Computed values

According to r²SCAN+rVV10, RbSrMg₂Sn₂ (P4/nmm) has a net magnetization of 0.00 μB per atom. At the r²SCAN+rVV10 level, Zn(OH)2 (P-3m1) shows a net magnetization of 0.00 μB per atom. At the r²SCAN+rVV10 level, PbHg₆Cd₁₁Se₆S₁₂ (P1) shows a net magnetization of 0.00 μB per atom. According to r²SCAN+rVV10, Ca₄Al₂Sb₂Te₃ (R3̄m) has a net magnetization of 0.00 μB per atom. At the DFT (r2SCAN) level, Eu₆Cu₂₂Cd (Fm3̄m) shows a net magnetization of 1.52 μB per atom. According to DFT (r2SCAN), BaSi2O5 (Pnma) has a net magnetization of 0.00 μB per atom. According to r²SCAN+rVV10, GdMg7Hg24PTe31 (R3m) (remark: the magnetic order is undecided) has a net magnetization of 0.11 μB per atom. According to DFT (r2SCAN), Co₄Be₅Ge (R3̄m) has a net magnetization of 0.00 μB per atom. According to r²SCAN+rVV10, Ra₉Hg₂Se₉ (Cmcm) has a net magnetization of 0.00 μB per atom. At the DFT (r2SCAN) level, Mg₃Pt₅B₂ (P4/mbm) shows a net magnetization of 0.00 μB per atom. According to r²SCAN+rVV10, Sr2Si5N8 (Cc) has a net magnetization of 0.00 μB per atom. At the DFT (r2SCAN) level, KTb₃Ni₈As₈ (P4/mmm) (remark: 4f moments left out) shows a net magnetization of 0.00 μB per atom.